- hydroxyl-covered monoclinic ZrO2(-111) with a bridging OH density of 4.5 × 10¹⁴ cm⁻², C atom (in C4H10O3P; bonded to 2 H, C and P) of reacted BuPO3H2 (split into C4H10O3P (on Zr) and H (on O)), 0.75 nm⁻² coverage: r2SCAN ΔSCF on r2SCAN+rVV10 geometries (remark: not checked against measurements; other products may be lower) core-level C 1s binding-energy shift (relative to C bonded to 2 H, C and P in gaseous BuPO3H2) -1.01 eV, initial-state part of the C 1s shift (relative to C bonded to 2 H, C and P in gaseous BuPO3H2) 0.01 eV, final-state (screening) part of the C 1s shift (relative to C bonded to 2 H, C and P in gaseous BuPO3H2) -1.02 eV
- Mo(110) surface with a 1/2 ML (2×1) oxygen overlayer in threefold sites, C atom (bonded to O and Co, and to 3 Mo of the surface; one of 2 alike) of intact adsorbed CoCp(CO)2, 0.89 nm⁻² coverage: RPBE ΔSCF on r2SCAN+rVV10 geometries (remark: not checked against measurements) core-level C 1s binding-energy shift (relative to C bonded to O and Co in gaseous CoCp(CO)2, after adding the adsorbate-free surface's work function) -2.79 eV
- dried a-SiO2 with strained, exposed Si atoms and 1.4 free OH groups per nm², C atom (in C7H5CoO2; bonded to H, 2 C and Co; one of 5 alike) of reacted CoCp(CO)2 (inserted into a surface Si-O bond), 0.69 nm⁻² coverage: HSE06 ΔSCF on r2SCAN+rVV10 geometries (remark: not checked against measurements; one small patch, and a learned potential made the glass; the surface is metastable, as it has a lower form; other products may be lower) core-level C 1s binding-energy shift (relative to C bonded to H, 2 C and Co in gaseous CoCp(CO)2) 0.31 eV
- β-Si3N4(0001) with 6.0 NH2 and 6.0 NH per nm², C atom (in C7H13N2Zr; bonded to H, 2 C and Zr; one of 5 alike) of the adsorbed product of the step N-Zr(C5H5)(NMe2)2* + NH3 → N-Zr(C5H5)(NH2)(NMe2)* + HNMe2 (earlier: ZrCp(NMe2)3 binds at N-H and loses NMe2 as HNMe2), coverage 0.67 per nm²: PBEsol ΔSCF on r2SCAN+rVV10 geometries (remark: not checked against measurements; the product may have lower forms) core-level C 1s binding-energy shift (relative to C bonded to H, 2 C and Zr in gaseous ZrCp(NMe2)3) -0.95 eV
- hydroxyl-covered monoclinic HfO2(001) with a bridging OH density of 7.6 × 10¹⁴ cm⁻², C atom (in C9H24HfN3; bonded to 3 H and N; one of 3 alike) of the adsorbed product of the step O-H* + Hf(NEtMe)4 → O-Hf(NEtMe)3* + HNEtMe, 0.95 nm⁻² coverage: PBEsol ΔSCF on r2SCAN+rVV10 geometries (remark: not checked against measurements; the product may have lower forms) core-level C 1s binding-energy shift (relative to C bonded to 3 H and N in gaseous Hf(NEtMe)4) -0.68 eV
- 4H-SiC, H-Mg pair (H_i–Mg_Si), 4H polytype, charge -1, on the Si site with 4 C at 1.88 to 1.89 Å, atom: C with 3 Si at 1.80 to 1.83 Å and 1 Mg at 2.00 Å, 2.0 Å from the defect: PBEsol ΔSCF on r2SCAN geometries (remark: such values missed their lab check) core-level C 1s binding-energy shift (relative to the same site in the perfect crystal) -1.51 eV, core-level C 1s binding-energy shift (relative to the mean over C's sites in the perfect crystal) -1.54 eV
- bare α-Al2O3(0001), C atom (bonded to H, 2 C and Pt, and to Al of the surface) of intact adsorbed Pt(MeCp)Me3, coverage 0.73 per nm²: HSE06 ΔSCF on r2SCAN+rVV10 geometries (remark: not checked against measurements) core-level C 1s binding-energy shift (relative to C bonded to H, 2 C and Pt in gaseous Pt(MeCp)Me3, 1.43, 1.43 and 2.33 Å from its heavy neighbours) 0.13 eV
- Ir(111)-(2×2) with 0.25 ML of O in fcc sites, C atom (bonded to 3 H and Pt; 4.3 Å above the adsorbate-free surface's top heavy atom; one of 2 alike) of intact adsorbed Pt(MeCp)Me3, 0.98 nm⁻² coverage: r2SCAN ΔSCF on r2SCAN+rVV10 geometries (remark: not checked against measurements; a charge-transfer final state, so the main line may lie higher) core-level C 1s binding-energy shift (relative to C bonded to 3 H and Pt in gaseous Pt(MeCp)Me3, after adding the adsorbate-free surface's work function) 0.43 eV, final-state (screening) part of the C 1s shift (relative to C bonded to 3 H and Pt in gaseous Pt(MeCp)Me3, after adding the adsorbate-free surface's work function) -1.43 eV
- CoSi2(111) (bare, Si-Co-Si termination), C atom (in C4CoO4; bonded to O and Co; C-O 1.14 Å, C-Co 1.78 Å; one of 4 alike) of reacted Co2(CO)8 (split into 2 × C4CoO4 (on Co and Si)), 0.91 nm⁻² coverage: RPBE ΔSCF on r2SCAN+rVV10 geometries (remark: not checked against measurements; other products may be lower) core-level C 1s binding-energy shift (relative to C bonded to O and 2 Co in gaseous Co2(CO)8, after adding the adsorbate-free surface's work function) -1.56 eV
- bare Si(100) slab with p(2×2) dimer buckling, C atom (bonded to H and 2 C) of intact adsorbed hexafluoroacetylacetone (enol), 0.85 nm⁻² coverage: r2SCAN ΔSCF on r2SCAN+rVV10 geometries (remark: not checked against measurements; less sure, as electrons probably drifted into a level that the hole pulls down) core-level C 1s binding-energy shift (relative to C bonded to H and 2 C in gaseous Hhfac) -2.08 eV, final-state (screening) part of the C 1s shift (relative to C bonded to H and 2 C in gaseous Hhfac) -1.95 eV
- pristine (001) facet of C54-type TiSi2, C atom (bonded to H, O and 2 C) of intact adsorbed AlMe2(OiPr), 0.64 nm⁻² coverage: r2SCAN ΔSCF on r2SCAN+rVV10 geometries (remark: not checked against measurements; the thin slab distorts; the surface is metastable, as it has a lower form; a bond of the surface opens) core-level C 1s binding-energy shift (relative to C bonded to H, O and 2 C in gaseous AlMe2(OiPr), after adding the adsorbate-free surface's work function) -1.18 eV, initial-state part of the C 1s shift (relative to C bonded to H, O and 2 C in gaseous AlMe2(OiPr), after adding the adsorbate-free surface's work function) 0.75 eV, final-state (screening) part of the C 1s shift (relative to C bonded to H, O and 2 C in gaseous AlMe2(OiPr), after adding the adsorbate-free surface's work function) -1.93 eV
- bare Cu(100), C atom (bonded to 3 H and C) of intact adsorbed EtOH, coverage 0.99 per nm²: PBEsol ΔSCF on r2SCAN+rVV10 geometries (remark: not checked against measurements; the hole is probably overscreened in this small cell) core-level C 1s binding-energy shift (relative to C bonded to 3 H and C in gaseous EtOH, after adding the adsorbate-free surface's work function) -1.17 eV
- 4H-SiC slab with SiO2-covered polar surfaces, C atom (bonded to 1 H at 1.11 Å and 3 Si at 1.90 to 1.91 Å; bonded to the added H; 3.6 Å into the 4H-SiC from the interface at the Si face (0001) of 4H-SiC) at interstitial H (charge +1; 4.5 Å into the 4H-SiC from the interface at the Si face (0001) of 4H-SiC) in a stack: r2SCAN ΔSCF on HSE06 geometries (remark: atoms' shifts narrowly missed their lab check; one small model of the interface) core-level C 1s binding-energy shift (relative to the same atom without the defect) 1.18 eV
- clean RuAl(110) slab, C atom (in C12H13Ru; bonded to H, 2 C and Ru; one of 5 alike) of reacted (benzene)(1,3-cyclohexadiene)ruthenium (split into C12H13Ru (on Al and Ru) and H (on Ru)), 1.00 nm⁻² coverage: RPBE ΔSCF on r2SCAN+rVV10 geometries (remark: not checked against measurements; other products may be lower) core-level C 1s binding-energy shift (relative to C bonded to H, 2 C and Ru in gaseous Ru(C6H6)(chd), 1.42, 1.42 and 2.21 Å from its heavy neighbours, after adding the adsorbate-free surface's work function) -1.32 eV
- adsorbate-free Al(111), C atom (bonded to H and 2 C; one of 5 alike) of intact adsorbed aniline, 0.91 nm⁻² coverage: RPBE ΔSCF on r2SCAN+rVV10 geometries (remark: not checked against measurements) core-level C 1s binding-energy shift (relative to C bonded to H and 2 C in gaseous aniline, 1.39 and 1.39 Å from its heavy neighbours, after adding the adsorbate-free surface's work function) -1.26 eV
- adsorbate-free Ru(0001), C atom (bonded to 3 H and C; one of 4 alike) of intact adsorbed SiH3(NiPr2), 0.99 nm⁻² coverage: r2SCAN ΔSCF on r2SCAN+rVV10 geometries (remark: not checked against measurements; at best metastable, as a reacted form is lower) core-level C 1s binding-energy shift (relative to C bonded to 3 H and C in gaseous SiH3(NiPr2), after adding the adsorbate-free surface's work function) -1.12 eV, initial-state part of the C 1s shift (relative to C bonded to 3 H and C in gaseous SiH3(NiPr2), after adding the adsorbate-free surface's work function) 1.09 eV, final-state (screening) part of the C 1s shift (relative to C bonded to 3 H and C in gaseous SiH3(NiPr2), after adding the adsorbate-free surface's work function) -2.21 eV
- Ge(100)-(2×1), with one H on each dimer atom, C atom (in C9H24HfN3; bonded to 3 H and C; one of 3 alike) of the adsorbed product of the step Ge-H* + Hf(NEtMe)4 → Ge-Hf(NEtMe)3* + HNEtMe, coverage 0.78 per nm²: PBEsol ΔSCF on r2SCAN+rVV10 geometries (remark: not checked against measurements; the product may have lower forms) core-level C 1s binding-energy shift (relative to C bonded to 3 H and C in gaseous Hf(NEtMe)4) -0.19 eV
- CuAu-I ordered InGaAs2 (P-4m2), C-C pair (CAs–CAs), In and Ga in alternate (001) planes (the real alloy is mostly random), charge +2, atom: C with 1 C at 1.26 Å and 1 Ga at 2.03 Å, part of the defect: HSE06 ΔSCF on r2SCAN geometries (remark: such values missed their lab check; one k-point can split like atoms by about 0.3 eV) core-level C 1s binding-energy shift (relative to C on As's site at charge -1) 1.72 eV
- (0001)-oriented AlN with three-quarters of a monolayer of fluorine atoms, referenced to the topmost aluminum layer, C atom (in C2H6Al; bonded to 3 H and Al) of reacted AlMe2Cl (split into C2H6Al (on Al and F) and Cl (on Al)), 1.00 nm⁻² coverage: r2SCAN ΔSCF on r2SCAN+rVV10 geometries (remark: not checked against measurements; the slab has an unscreened polarization field; other products may be lower) core-level C 1s binding-energy shift (relative to C bonded to 3 H and Al in gaseous AlMe2Cl) -0.25 eV, initial-state part of the C 1s shift (relative to C bonded to 3 H and Al in gaseous AlMe2Cl) 0.48 eV, final-state (screening) part of the C 1s shift (relative to C bonded to 3 H and Al in gaseous AlMe2Cl) -0.73 eV
- adsorbate-free Ta(110), C atom (in C2H3O; bonded to O and C, and to 3 Ta of the surface) of reacted acetic acid (split into C2H3O (on Ta) and OH (on Ta)), 0.81 nm⁻² coverage: RPBE ΔSCF on r2SCAN+rVV10 geometries (remark: not checked against measurements; other products may be lower) core-level C 1s binding-energy shift (relative to C bonded to 2 O and C in gaseous AcOH, after adding the adsorbate-free surface's work function) -5.61 eV
- adsorbate-free W(110), C atom (in C2H5S; bonded to 3 H and C) of the adsorbed product of the step EtSH → SEt* + H* (EtSH dissociates at a bond to H), 0.88 nm⁻² coverage: PBEsol ΔSCF on r2SCAN+rVV10 geometries (remark: not checked against measurements; the product may have lower forms) core-level C 1s binding-energy shift (relative to C bonded to 3 H and C in gaseous EtSH, after adding the adsorbate-free surface's work function) -0.98 eV